First-principles data

Compound & Space group & Case & Theory & Remark & N K-edge E$_{0}$ (first inflection, FCH) [eV] & Energy of the first absorption maximum at the nitrogen K edge in the full-core-hole (FCH) approximation [eV] & Position of the most intense feature in the nitrogen K-edge spectrum calculated with a full 1s hole [eV] \\
\hline
MnNbN & P4/nmm, #129 & element: N, hole: whole & r²SCAN, with a whole hole & may be 1 to 2 eV off in a magnet with no gap & 397.7 & 399.4 & 399.4 \\